DFT results

According to r2SCAN, CaHfGeO$_5$ (space group C2/c, No. 15) (under biaxial strain of +3% in the (001) plane, other dimensions fixed) has a calculated VBM–CBM gap of 4.22 eV. According to r2SCAN, CdPbS$_2$ (cadmium lead sulfide) (space group R3m, No. 160) (in the unit cell of CdHgS$_2$) has a lowest zone-center optical phonon frequency (negative if imaginary) of -51.44 cm-1. According to r2SCAN, intermetallic SrPdZnGa (space group R3m, No. 160) has an intrinsic resistivity at 300 K of 26.5 uOhm cm. At the BLYP level, Mg$_3$CdTe$_4$ (magnesium cadmium telluride) (space group P$\bar{4}$3m, No. 215) shows a volume of 36.5 Å³/atom. At the r2SCAN level, Ag3CuIn2 (space group Pm) shows a ΔH$_f$ of 0.00 eV/atom. According to optB88-vdW, Cs$_3$TlF$_4$ (cesium thallium fluoride) (space group R3m, No. 160) ((0001) biaxial strain, ε = +1%) has a calculated direct gap E$_g$,dir of 4.786 eV. According to PBEsol, Ti2SSe3 (space group Pm) (+3% uniaxial strain along [100], other dimensions held) has a D(E) averaged from about 0.2 eV below to about 0.2 eV above E$_F$ of 0.262 states/eV per atom. At the SCAN level, InNiSb (indium nickel antimonide) (space group F$\bar{4}$3m, No. 216) shows a D(E) averaged from about 0.2 eV below to about 0.2 eV above E$_F$ of 0.339 states/eV per atom and a Fermi velocity averaged over the Fermi surface of 7.603 10⁵ m/s.